First-principles data

When the Ag(110) (Fm-3m)/LiC(112) (Immm) interface, coincidence cell 4 is calculated with r²SCAN+rVV10, the shortest nearest-neighbor distance across the interface is 2.19 Å and the interface dipole potential is 1.11 eV.
We ran r²SCAN+rVV10 on the TiC(100) (Fm-3m)/NdCuS2(110) (P21/c) interface and found that its shortest nearest-neighbor distance across the interface is 1.81 Å and its interface dipole potential is 0.459 eV.
We ran r²SCAN+rVV10 on the Ag(100) (Fm-3m)/Ta5B6(010) (Cmmm) interface and found that its shortest nearest-neighbor distance across the interface is 2.12 Å.
When the TiN(100) (Fm-3m)/FeAs2(101) (Pnnm) interface is calculated with r²SCAN+rVV10, the shortest nearest-neighbor distance across the interface is 1.95 Å and the interface dipole potential is -1.75 eV.
When the Fe3Al(100) (Fm-3m)/LiCoO2(10-14) (R-3m) interface is calculated with r²SCAN+rVV10, the shortest nearest-neighbor distance across the interface is 1.90 Å and the interface dipole potential is 0.217 eV.
When the Ca(100) (Fm-3m)/Ca4P2O(001) (I4/mmm) interface is calculated with r²SCAN+rVV10, the shortest nearest-neighbor distance across the interface is 2.96 Å and the interface dipole potential is 0.901 eV.
We ran r²SCAN+rVV10 on the LaCu2(0001) (P6/mmm)/Sr2GeSe4(100) (Ama2) interface and found that its shortest nearest-neighbor distance across the interface is 2.84 Å and its interface dipole potential is 0.130 eV.
We ran r²SCAN+rVV10 on the YPt3(110) (Pm-3m)/Ag3PS4(100) (Pmn21) interface and found that its shortest nearest-neighbor distance across the interface is 2.23 Å and its interface dipole potential is 0.373 eV.
When the Ca(100) (Fm-3m)/CsCl(110) (Pm-3m) interface is calculated with r²SCAN+rVV10, the shortest nearest-neighbor distance across the interface is 2.91 Å.
When R-3m As(0001) on F-43m CdTe(110) is calculated with r²SCAN+rVV10, the shortest nearest-neighbor distance across the interface is 3.34 Å and the interface dipole potential is -0.0414 eV.
When Pm-3m CuAu3(100) on I-4 ZnAl2Te4(100) is calculated with r²SCAN+rVV10, the shortest nearest-neighbor distance across the interface is 2.44 Å and the interface dipole potential is -0.204 eV.
We ran r²SCAN+rVV10 on the TiN(100) (Fm-3m)/Sr2NI(10-14) (R-3m) interface and found that its shortest nearest-neighbor distance across the interface is 1.91 Å and its interface dipole potential is 1.13 eV.
We ran r²SCAN+rVV10 on the Ta2AlC(0001) (P63/mmc)/AgGaSe2(103) (I-42d) interface and found that its shortest nearest-neighbor distance across the interface is 2.53 Å and its interface dipole potential is 0.0473 eV.
When the NbP(001) (I41md)/GeO2(10-11) (P3121) interface is calculated with r²SCAN+rVV10, the shortest nearest-neighbor distance across the interface is 2.18 Å.
When P42/mnm RuO2(101) on Pnma BaCO3(100) is calculated with r²SCAN+rVV10, the shortest nearest-neighbor distance across the interface is 2.13 Å and the interface dipole potential is 1.36 eV.
We ran r²SCAN+rVV10 on the Ru7B3(0001) (P63mc)/Cu2HgSiS4(010) (Pmn21) interface and found that its shortest nearest-neighbor distance across the interface is 2.25 Å and its interface dipole potential is -0.150 eV.
When the ThOS(001) (P4/nmm)/Au2O3(110) (Fdd2) interface is calculated with r²SCAN+rVV10, the shortest nearest-neighbor distance across the interface is 1.62 Å and the interface dipole potential is -0.668 eV.
We ran r²SCAN+rVV10 on the Ca(100) (Fm-3m)/WS2(0001) (P63/mmc) interface and found that its shortest nearest-neighbor distance across the interface is 2.78 Å and its interface dipole potential is -1.62 eV.
We ran r²SCAN+rVV10 on I41md NbP(103) on Fdd2 Au2O3(100) and found that its shortest nearest-neighbor distance across the interface is 1.63 Å and its interface dipole potential is -0.905 eV.
When the Pd(100) (Fm-3m)/ZnAl2O4(100) (Fd-3m) interface, coincidence cell 3 is calculated with r²SCAN+rVV10, the shortest nearest-neighbor distance across the interface is 2.12 Å and the interface dipole potential is -0.942 eV.
We ran r²SCAN+rVV10 on the NiSi2(111) (Fm-3m)/AlTaO4(010) (Pbcn) interface and found that its shortest nearest-neighbor distance across the interface is 1.80 Å and its interface dipole potential is 1.68 eV.
We ran r²SCAN+rVV10 on the Mg2Si(111) (Fm-3m)/C(111) (Fd-3m) interface, coincidence cell 2 and found that its shortest nearest-neighbor distance across the interface is 2.06 Å.
When Pa-3 SrN2O6(100) on F-43m BeS(100) is calculated with r²SCAN+rVV10, the shortest nearest-neighbor distance across the interface is 1.63 Å.
We ran r²SCAN+rVV10 on the Pt(100) (Fm-3m)/CdSe(100) (F-43m) interface and found that its shortest nearest-neighbor distance across the interface is 2.44 Å and its interface dipole potential is -0.405 eV.